Calculated properties

| compound | space group | case | functional | remark | result |
|---|---|---|---|---|---|
| Al4CuNiRh2 | No. 38 | - | r2SCAN-L | - | average DOS within approximately ±0.2 eV of the Fermi level 0.387 states/eV per atom |
| ZnRu5Hf4 | No. 123 | - | DFT-LDA | - | average DOS within approximately ±0.2 eV of the Fermi level 0.369 states/eV per atom |
| Al3Pd5 | No. 65 | - | HSE06 hybrid DFT | - | average DOS within approximately ±0.2 eV of the Fermi level 0.249 states/eV per atom |
| C18H16N2O4 | No. 2 | at 1.5 GPa | rVV10 | doubtful | average electron effective mass 2.62 m_e |
| Hf5S2Se6Te2 | No. 156 | +2.4% biaxial strain in the (0001) plane | DFT-LDA | - | average DOS within approximately ±0.4 eV of the Fermi level 0.221 states/eV per atom |
| Pd2GeSe6 | No. 12 | - | r2SCAN+D3(BJ) | - | V/N 20.8 Å³/atom |
| EuSe2 | No. 129 | on the lattice of LaSe2 | WC | - | average DOS within approximately ±0.2 eV of the Fermi level 1.647 states/eV per atom; spin polarization near the Fermi level 85.74 %; max. atomic spin moment ms 6.502 μ_B |
| YLa7O12 | No. 6 | at 6 GPa | r2SCAN meta-GGA | - | absorption edge at α = 10 μm⁻¹ 4.543 eV; reflectance at 589 nm 14.71 %; refractive index at 589 nm 2.244; absorption index k at 589 nm 0.000; refractive index at 193 nm 2.639; absorption index k at 193 nm 1.091 |